First-principles data

formula  space group  case  theory  remark  result
hexagonal gallium(III) sulfide  -  antimony-on-sulfur substitution (site 1 of 3), 1 in 18  DFT-PBEsol  doubtful  net spin magnetic moment per cell 0.117 μ_B; maximum site-projected spin moment 0.027 μ_B
CaCoC2O6  R-3  neutral Co vacancy, 40-atom cell  DFT-r2SCAN  -  net spin magnetic moment per cell 11 μ_B; maximum site-projected spin moment 3.002 μ_B
tetragonal scheelite bismuth vanadate  -  rhenium-on-vanadium substitution, 1 in 4  DFT-HSE06  doubtful  net spin magnetic moment per cell 0.498 μ_B; maximum site-projected spin moment 0.140 μ_B
Sc$_{3}$PdAg$_{3}$O$_{8}$  C2/m  cadmium-on-silver substitution (site 2 of 2), 1 in 6  vdW-DF2  -  net spin magnetic moment per cell 0.941 μ_B; maximum site-projected spin moment 0.250 μ_B
PbCl2-type calcium fluoride  -  gadolinium-on-calcium substitution, 1 in 8  DFT-r2SCAN  doubtful  net spin magnetic moment per cell 6.183 μ_B; maximum site-projected spin moment 6.243 μ_B
CdZnGeO$_{4}$  Cmcm  neutral zinc vacancy defect, 28-atom cell  DFT-PBEsol  doubtful: the moment doesn't fit the electron count, so bands are partly filled on this k-mesh  net spin magnetic moment per cell 1.748 μ_B; maximum site-projected spin moment 0.235 μ_B
ordered In$_{0.2}$Ga$_{0.8}$N  Imm2  neutral gallium vacancy defect (site 2 of 2), 30-atom cell  r2SCAN+D4  -  net spin magnetic moment per cell 3 μ_B; maximum site-projected spin moment 0.665 μ_B
BaB$_{2}$VO$_{6}$  R$\bar{3}$  mercury-on-boron substitution, 1 in 8  r2SCAN+rVV10  -  net spin magnetic moment per cell 3 μ_B; maximum site-projected spin moment 0.891 μ_B
InAl$_{6}$Sb$_{7}$  R3m  neutral antimony vacancy defect (site 1 of 7), 42-atom cell  BEEF-vdW  doubtful  net spin magnetic moment per cell 0.333 μ_B; maximum site-projected spin moment 0.025 μ_B
MgCd$_{3}$Zn$_{2}$O$_{6}$  R3  neutral cadmium vacancy defect, 24-atom cell  DFT-PBEsol  -  net spin magnetic moment per cell 1.988 μ_B; maximum site-projected spin moment 0.391 μ_B
Cd$_{2}$ZnSeTe$_{2}$  P3m1  antimony-on-selenium substitution (next to 3 Cd and 1 Zn), 1 in 6  r2SCAN+D3(BJ)-ATM  doubtful: the moment doesn't fit the electron count, so bands are partly filled on this k-mesh  net spin magnetic moment per cell 0.555 μ_B; maximum site-projected spin moment 0.099 μ_B
MgY$_{2}$SiO$_{6}$  R$\bar{3}$  neutral magnesium vacancy defect, 40-atom cell  TASK  -  net spin magnetic moment per cell 2 μ_B; maximum site-projected spin moment 0.214 μ_B
tetragonal Ru$_{2}$Ge$_{3}$  -  molybdenum-on-germanium substitution (5-fold site), 8.33% Mo  TPSS  -  net spin magnetic moment per cell 1.927 μ_B; maximum site-projected spin moment 0.991 μ_B
K$_{2}$TiNbO$_{6}$  P4mm  bismuth-on-titanium substitution, 1 in 4  DFT-HSE06  -  net spin magnetic moment per cell 3 μ_B; maximum site-projected spin moment 0.444 μ_B
scandium oxybromide  -  titanium-on-scandium substitution in a sheet, 1 in 8  DFT-r2SCAN  -  net spin magnetic moment per cell 1 μ_B; maximum site-projected spin moment 0.746 μ_B
Ba$_{4}$Zr$_{3}$O$_{10}$  I4/mmm  phosphorus-on-oxygen substitution (site 3 of 4), 1 in 20  DFT-HSE06  doubtful  net spin magnetic moment per cell 1 μ_B; maximum site-projected spin moment 0.621 μ_B
Ti$_{3}$SiO$_{8}$  Cm  neutral oxygen vacancy defect (site 3 of 8), 36-atom cell  DFT-PBEsol  -  net spin magnetic moment per cell 2 μ_B; maximum site-projected spin moment 0.428 μ_B
FePt$_{3}$  P4/mmm  nickel-on-platinum substitution (site 2 of 2), 1 in 24  DFT-HSE06  doubtful  net spin magnetic moment per cell 3.723 μ_B
HfGe$_{3}$Si$_{2}$N$_{8}$  C2/m  carbon-on-nitrogen substitution (next to 1 Ge, 1 Hf and 2 Si), 1 in 16  DFT-r2SCAN  -  net spin magnetic moment per cell 0.997 μ_B; maximum site-projected spin moment 0.376 μ_B
Mn$_{2}$Sn$_{3}$O$_{8}$  C2/m  phosphorus-on-oxygen substitution (next to 3 Sn), 1 in 16  N12  -  net spin magnetic moment per cell 19 μ_B; maximum site-projected spin moment 4.414 μ_B
zinc-blende GaP  F-43m  V substituting for Ga, 1 in 27  DD-r2SCANH  -  net spin magnetic moment per cell 2 μ_B; maximum site-projected spin moment 1.865 μ_B
H-type lanthanum disilicate  -  neutral lanthanum vacancy defect (site 1 of 4), 44-atom cell  DFT (LDA)  -  net spin magnetic moment per cell 2.998 μ_B; maximum site-projected spin moment 0.456 μ_B
Sr$_{6}$Sn$_{2}$O  P2$_{1}$/c  neutral oxygen vacancy defect, 36-atom cell  DFT-PBEsol  doubtful: the moment doesn't fit the electron count, so bands are partly filled on this k-mesh  net spin magnetic moment per cell 0.803 μ_B; maximum site-projected spin moment 0.027 μ_B
rhombohedral lithium niobate  R3c  arsenic-on-lithium substitution, 1 in 8  DFT (LDA)  doubtful  net spin magnetic moment per cell 0.026 μ_B